DFT results

| formula | space group | method | result |
|---|---|---|---|
| sodium thallium hafnium chloride (NaTlHfCl$_6$) | P$\bar{3}$1c | r2SCAN+rVV10 | EFG tensor eigenvalue V$_{zz}$ for Na 0.21 ×10²¹ V/m²; electric field gradient asymmetry η at the sodium nucleus 0.00; modulus of the sodium nuclear quadrupole coupling e²Qq/h 0.533 MHz; highest ν$_{NQR}$(Na) 0.267 MHz; EFG tensor eigenvalue V$_{zz}$ for Tl -0.079 ×10²¹ V/m²; electric field gradient asymmetry η at the thallium nucleus 0.00 |
| bismuth zinc manganese oxide (Bi$_2$ZnMnO$_6$) | P4mm | r2SCAN+U | EFG tensor eigenvalue V$_{zz}$ for Bi -20.0 ×10²¹ V/m²; electric field gradient asymmetry η at the bismuth nucleus 0.70; modulus of the bismuth nuclear quadrupole coupling e²Qq/h 204 MHz; highest ν$_{NQR}$(Bi) 32.6 MHz; EFG tensor eigenvalue V$_{zz}$ for Zn -5.05 ×10²¹ V/m²; electric field gradient asymmetry η at the zinc nucleus 0.00 |